DFT results

DFT-HSE06 gives Na2YWO4(PO4) (Ibca) a calculated band gap of 6.46 eV.
DFT-r2SCAN gives NaBaIrH6 (F-43m) a calculated band gap of 3.57 eV.
DFT-HSE06 gives CaGa2Sb2 (R-3m) a calculated band gap of 0.00 eV.
DFT-HSE06 predicts that Ba(OH)2·H2O (Pmc21) has a calculated band gap of 6.13 eV.